Simulation summary

BLYP predicts that Zn2Cd2MgS5 (space group Imm2) (+1% biaxial strain in the (001) plane) has an energy relative to the unstrained cell of 1.058 meV/atom and a mean in-plane stress, positive in tension of 0.607 GPa.

HSE06 predicts that ZrMgSi (space group P-6m2) has an elastic constant C13 of 68.39 GPa, an elastic constant C33 of 112.3 GPa, an elastic constant C44 of 66.88 GPa, a Poisson's ratio (Hill average) of 0.277, a longitudinal speed of sound in a polycrystal of 6.231 km/s and a transverse speed of sound in a polycrystal of 3.462 km/s.

PBEsol predicts that CdPdTi6 (space group Pm-3) has a formation energy of -0.19 eV per atom.

r²SCAN gives In2BAl2Sb5 (space group Imm2) (remark: doubtful: the gap is so narrow that the bands may be inverted) a hole mass (harmonic mean over directions) of 0.069 m_e.

PBEsol gives FeTa5 (space group P4/mmm) (+2.4% biaxial strain in the (100) plane) a density of states within about 0.2 eV of the Fermi level of 0.866 states/eV per atom, a spin polarisation near the Fermi level of 6.49 %, a largest spin moment on one atom of 0.840 μB, an energy relative to the unstrained cell of 15.66 meV/atom and a mean in-plane stress, positive in tension of 5.885 GPa.

r²SCAN gives Al6As5N (space group P31m) an electron effective mass of 0.16 electron masses.

r2SCAN+SOC predicts that ordered PbGe0.5Sn0.5 (space group P3m1) (-1.6% biaxial strain in the (0001) plane) has a density of states within about 0.2 eV of the Fermi level of 0.160 states/eV per atom.

PBEsol gives Zn2Cu6N (space group P4/mmm) a formation energy of 0.10 eV per atom.

PBEsol predicts that ZrScY (space group P3m1) has a bulk modulus of 59 GPa.

OFR2 predicts that TaLi7O6 (space group R3) (+2.4% uniaxial strain along [0001], other dimensions held) has a computed band gap of 4.52 eV.

PBEsol predicts that SnCu2La2 (space group Cmmm) has a formation energy of -0.44 eV per atom.

r2SCAN+SOC predicts that ZnHg3Se2Te2 (space group R3m) has a formation energy of -0.32 eV per atom.